Simulation summary

We ran HSE06 on SnSr2S3(001) in C2/c (thickness t = 11.9 Å) and found that its ionization potential is 3.87 eV.